Simulation summary

Formula & Symmetry & System & Theory & Remark & net spin magnetisation per cell [Bohr magnetons] & Maximum local spin moment [Bohr magnetons] \\
\hline
trigonal ScLiS$_{2}$ & P3m1 & neutral Sc-on-Li antisite defect (4-fold site), supercell of 36 atoms & PBE+D3(BJ) & doubtful: the moment doesn't fit the electron count, so bands are partly filled on this k-mesh & 1.783 & 0.416 \\